fluorinated (1̄11)-oriented slab of monoclinic ZrO₂ with 18.0 × 10¹⁴ fluorine atoms per cm², reaction Zr* + PEt3(g) → Zr(PEt3)* at a top Zr atom (originally bonded to 6 F; already out on the surface, 6.4 Å from its lattice site), in a rebuilt form of the surface, 1.33 nm² cell | r2SCAN+rVV10 (remark: not checked against measurements; a state may be metastable; the surface has many rebuilt forms, and lower ones may exist; the surface is metastable, as it has a lower form) | reaction energy of the ligand uptake step: -1.96 eV
GaF₃(011̄2) + 1 GaF₃ unit, reaction Ga* + F* + SiI4(g) → GaI* + SiFI3(g) at the added Ga atom (originally bonded to 6 F), 2.01 nm² cell | rev-vdW-DF2//r2SCAN+rVV10 (remark: not checked against measurements) | reaction energy of the ligand uptake step: -1.05 eV
(011̄2) surface of α-AlF₃ at its hexacoordinate site, reaction Al* + F* + HI(g) → AlI* + HF(g) at a top Al atom (originally bonded to 6 F), 1.92 nm² cell | ωB97M-V//r2SCAN+rVV10 (remark: not checked against measurements) | reaction energy of the ligand uptake step: 0.45 eV
(001) SnF₄ surface, reaction Sn(tfac)3* + F* + Htfac(g) → Sn(tfac)4* + HF(g) (tfac = trifluoroacetylacetonate) at a top Sn atom (originally bonded to 6 F), 1.65 nm² cell | rev-vdW-DF2//r2SCAN+rVV10 (remark: not checked against measurements; a state is an ion pair, not a neutral adsorbed molecule; a state may be metastable; crowded by its periodic images) | reaction energy of the ligand uptake step: 0.11 eV
beta-ZrF₄ (1̄11), reaction ZrI* + F* + HI(g) → ZrI2* + HF(g) at a top Zr atom (originally bonded to 6 F), 1.80 nm² cell | HSE06-D3(BJ)//r2SCAN+rVV10 (remark: not checked against measurements) | reaction energy of the ligand uptake step: 0.54 eV
fluorinated (111)-oriented slab of bixbyite Y₂O₃ with 3.1 × 10¹⁴ fluorine atoms per cm², reaction YH* + F* + H2(g) → YH2* + HF(g) at a top Y atom (originally bonded to 3 O and 3 F), 1.94 nm² cell | RPBE//r2SCAN+rVV10 (remark: not checked against measurements) | reaction energy of the ligand uptake step: 2.18 eV
beta-ZrF₄ (100), reaction Zr(OH)2* + F* + H2O(g) → Zr(OH)3* + HF(g) at a top Zr atom (originally bonded to 6 F), 1.54 nm² cell | HSE06-D3(BJ)//r2SCAN+rVV10 (remark: not checked against measurements) | reaction energy of the ligand uptake step: 0.38 eV